amorphous Ga-Zn oxide (Ga:Zn = 1:2), Zn atom (bonded to 4 O; 3.35 Å from the defect) at interstitial H (charge -1; as H on metal; nearest metals Zn at 1.7 Å, Ga at 1.8 Å, Ga at 2.7 Å, Zn at 2.8 Å and Zn at 3.0 Å) / r²SCAN (remark: not checked against measurements; a learned potential made the glass; usually not the lowest form at this charge; includes a lasting rearrangement of the glass; without the cell's charged background, about 0.2 eV higher per unit of positive charge; with the core hole its sign may differ) / initial-state Zn 1s binding-energy shift (relative to its element's mean in the defect-free film): -0.41 eV / initial-state Zn 1s binding-energy shift (relative to the same atom without the defect): -0.05 eV
amorphous ternary oxide containing indium and zinc in a mole ratio of 1 to 3, Zn atom (bonded to 4 O; 3.23 Å from the defect) at interstitial H (charge +1; as a hydroxyl; nearest metals Zn at 2.3 Å, Zn at 2.4 Å, In at 2.7 Å, Zn at 2.9 Å and Zn at 3.2 Å) / r²SCAN (remark: not checked against measurements; a learned potential made the glass; includes a lasting rearrangement of the glass; without the cell's charged background, about 0.2 eV higher per unit of positive charge; with the core hole its sign may differ) / initial-state Zn 1s binding-energy shift (relative to its element's mean in the defect-free film): -0.17 eV / initial-state Zn 1s binding-energy shift (relative to the same atom without the defect): -0.02 eV